Simulation summary

Calculations on Ge2SSe (R-3m) with PBE yield a cell length a of 3.925 Å, a unit-cell edge length c of 19.21 Å, a theoretical density of 4.983 g/cm3 and a ⟨d$_{NN}$⟩ of 2.755 Å.
Calculations on CrFeCl4 (Cm) (+2.4% biaxial strain in the (001) plane, other dimensions held) with LDA yield a N(E) within ~0.2 eV of E$_{F}$ of 0.768 states/eV per atom, a spin polarisation near the Fermi level of -23.02 %, a maximum spin magnetic moment on a single atom of 3.716 μ_B, a strain energy per atom of 7.607 meV per atom and a mean in-plane normal stress in the tension-positive convention of 2.443 GPa.
With PBE, we obtain for ordered SrHf$_{0.5}$Ti$_{0.5}$O$_{3}$ (#38) (+3% biaxial strain in the (100) plane, other dimensions held) a ⟨d$_{NN}$⟩ of 2.074 Å, a smallest first-neighbour distance of strontium of 2.589 Å and a largest Sr–ligand distance in the first coordination shell of 3.431 Å.
With r2SCAN, we obtain for the zirconium ruthenium niobium nitride ZrRu$_{2}$Nb$_{2}$N$_{5}$ (#44) (at 15 GPa) a N(E) within ~0.2 eV of E$_{F}$ of 0.424 states/eV per atom.
Calculations on NiGe2 (P-3m1) with MACE-MPA-0 (machine-learned potential) yield a shear modulus (VRH average) of 7.21 GPa, an isotropic Young's modulus in the Voigt–Reuss–Hill (VRH) scheme of 21.02 GPa, a single-crystal elastic constant C11 of 92.86 GPa, a single-crystal elastic constant C12 of 78.13 GPa, a single-crystal elastic constant C13 of 75.80 GPa and a single-crystal elastic constant C33 of 129.7 GPa.
With r2SCAN, we obtain for TiSi (titanium monosilicide) (#65) a V/N of 14.4 Å³ per atom.
With RPBE, we obtain for the hafnium niobium carbide HfNbC$_{2}$ (#123) a Debye temperature derived from elastic moduli of 622.9 K.
Calculations on the vanadium niobium nitride VNbN$_{2}$ (#156) with CHGNet 0.3.0 (machine-learned potential) (remark: doubtful: it relaxed to a cell whose proportions differ from the given one's by over 8%) yield a V/N of 12.1 Å³ per atom.
Calculations on CoCu (P63/mmc) (+1.5% biaxial strain in the (0001) plane) with AM05 yield a net magnetic moment μ of 0.76 μB/atom.
Calculations on ordered Cd$_{0.75}$Zn$_{0.25}$Te$_{0.5}$Se$_{0.5}$ (#35) (+0.75% uniaxial strain along [010]) with revPBE+D3 yield an electron band mass of 0.08 m0.
With r2SCAN, we obtain for BaS$_{2}$ (barium disulfide) (#15) (+6.75% shear strain between [100] and [010]) (remark: doubtful) a m$_{h}$* (harmonic average over directions) of 1.455 m0.
With PBE, we obtain for Ba2TiSnO6 (Fm-3m) a calculated minimum direct energy gap of 2.749 eV.
Calculations on beta-divanadium nitride (#162) with GFN1-xTB (tight binding) yield a V/N of 10.4 Å³ per atom.
Calculations on the manganese cobalt boride MnCoB$_{2}$ (#31) with WC yield a N(E) within ~0.2 eV of E$_{F}$ of 0.510 states/eV per atom, a spin polarisation near the Fermi level of -47.23 % and a maximum spin magnetic moment on a single atom of 1.649 μ_B.
With PBEsol, we obtain for AgScF4 (P4/mmm) (at 4 GPa) a cell length a of 3.876 Å, a unit-cell edge length c of 6.335 Å, a theoretical density of 3.992 g/cm3, a ⟨d$_{NN}$⟩ of 2.126 Å, a smallest first-neighbour distance of fluorine of 1.938 Å and a largest F–ligand distance in the first coordination shell of 1.979 Å.
Calculations on Fe$_{2}$CoNi intermetallic (#123) (-2.25% uniaxial strain along [100]) with rev-vdW-DF2 yield a density of states at the Fermi level of 1.228 states/eV per atom, a ⟨v$_{F}$⟩ of 2.792 10⁵ m/s, a spin polarisation near the Fermi level of -22.64 % and a maximum spin magnetic moment on a single atom of 2.381 μ_B.
Calculations on the zirconium niobium oxide ZrNbO$_{4}$ (#123) with PBE yield a N(E) within ~0.2 eV of E$_{F}$ of 0.757 states/eV per atom.
Calculations on C (carbon) (#148) with CHGNet 0.3.0 (machine-learned potential) yield an E − E(diamond structure) of 859.1 meV per atom.
With r2SCAN+D3(BJ), we obtain for the beryllium zinc sulfide BeZnS$_{2}$ (#156) an electron band mass of 0.63 m0.
Calculations on CrRh3 (Pm-3m) with LDA (remark: without LO-TO splitting) yield a top zone-centre optical mode of 242 cm^-1.
Calculations on RhPt$_{2}$Ni intermetallic (#156) with PET-OMat-S (machine-learned potential) yield a V/N of 14.3 Å³ per atom.
Calculations on the platinum nickel telluride PtNiTe$_{2}$ (#160) with optB88-vdW yield a N(E) within ~0.2 eV of E$_{F}$ of 0.543 states/eV per atom and a ⟨v$_{F}$⟩ of 6.466 10⁵ m/s.
With rev-vdW-DF2, we obtain for MoReSn2S8 (Pmm2) a largest Re–ligand distance in the first coordination shell of 2.412 Å.
With HSEsol, we obtain for a sheet of BN (+1.5% biaxial strain in its plane) an electron affinity of 0.94 eV.
With LDA, we obtain for NbMoSe$_{3}$Te (#156) a N(E) within ~0.4 eV of E$_{F}$ of 0.442 states/eV per atom and a maximum spin magnetic moment on a single atom of 0.001 μ_B.
Calculations on zinc-blende silver monobromide with r2SCAN (remark: doubtful) yield a polycrystalline transverse sound velocity of 0.684 km/s and a Debye temperature derived from elastic moduli of 74.44 K. Experimentally, AgBr (Fm-3m) has a Debye temperature of 140 K (calorimetric, fit at T near theta/2).
With r2SCAN, we obtain for a 2D sheet of ordered Zr$_{0.75}$Ti$_{0.25}$S$_{2}$ an ionization energy of 6.66 eV.
Calculations on the strontium titanium niobium oxide Sr$_{2}$TiNbO$_{6}$ (#225) (+0.5% uniaxial strain along [110]) with PET-MAD-S 1.6 (machine-learned potential) yield a strain energy per atom of 0.252 meV per atom and a stress along the uniaxial loading direction (positive for tension) of 1.248 GPa.
With PET-MAD-S 1.6 (machine-learned potential), we obtain for LuYOsCu (F-43m) a bulk modulus K of 105 GPa.
With r2SCAN, we obtain for HfSiC$_{2}$ (#186) a V/N of 13.1 Å³ per atom.
Calculations on MgCl$_{2}$ (anhydrous magnesium chloride) (#122) with PBE yield a single-crystal elastic constant C33 of 8.95 GPa, a single-crystal elastic constant C44 of 3.62 GPa, a Voigt-Reuss-Hill Poisson ratio ν$_{VRH}$ of 0.233, a longitudinal wave velocity of the polycrystalline aggregate of 2.183 km/s, a polycrystalline transverse sound velocity of 1.288 km/s and a Debye temperature derived from elastic moduli of 132.3 K.
Calculations on the aluminum bismuth oxide AlBiO$_{3}$ (#148) (+2.4% biaxial strain in the (0001) plane) with MACE-MPA-0+D3(BJ) (machine-learned potential) yield a min. optical phonon freq. at Γ (imag. as negative) of 107.6 cm^-1.